First-principles data

WMoSSe3 in P3m1, -2.25% biaxial strain in the (0001) plane, other dimensions held; PBE+D3(BJ); average nearest-neighbor distance: 2.475 Å; minimum first-shell coordination distance d_min of W: 2.403 Å; longest W bond length in the first coordination shell: 2.524 Å
TiCr₃N₂ in Imm2, orthorhombic, with the lattice vectors of TiMo₃N₂; AM05 (remark: doubtful); near-Fermi-level density of states (DOS, window half-width ≈ 0.2 eV): 1.064 states/eV per atom
In₄N₂PSb in Cm, monoclinic, (001)-plane biaxial strain: +2%; PBEsol; calculated VBM–CBM gap: 0.0 eV
PbSnO₂, 2D sheet; HSE06 (remark: doubtful); electron affinity: 3.0 eV
AgSbSn₂O₆ in R3, rhombohedral; TPSS (remark: doubtful); reciprocal of the direction-averaged inverse hole effective mass: 3.673 m0
Y₅Ga₂N₇ in R3m, rhombohedral; PET-OMat-S (machine-learned potential); Voigt–Reuss–Hill shear modulus: 34.75 GPa; E_VRH: 94.50 GPa; elastic modulus C11: 168.8 GPa; elastic modulus C12: 87.71 GPa; elastic modulus C13: 71.37 GPa; elastic modulus C33: 215.4 GPa
MgBe₂As₂ in P-3m1, trigonal; PBEsol; softest optical mode frequency at q = 0 (negative if unstable): 96.80 cm⁻¹; relative permittivity εr (electronic contribution, averaged over directions): 10.82; mean long-wavelength refractive index: 3.290
FeCo₂ in C2/m, monoclinic; PBEsol; near-Fermi-level density of states (DOS, window half-width ≈ 0.2 eV): 1.012 states/eV per atom; spin polarisation in the vicinity of the Fermi level: -54.40 %; largest atomic spin magnetic moment: 2.464 μ_B